Calculations on the CH₃CH₂OH* → CH₂CH₂OH* + H* step on an Rh(111) slab with 2.5 Me-amd per nm² already adsorbed (1.57 nm² cell, Me-amd: N,N'-dimethylacetamidinate) with RPBE//rev-vdW-DF2 (remark: any barrier to entering the layer is left out) yield an ETS − E(gas-phase reactant) of 1.43 eV.